First-principles data

Within r²SCAN+rVV10, the (10-10) surface of La3CrAl3Ge2 in P-62m (6.2 Å film) is found to have a work function of 2.78 eV.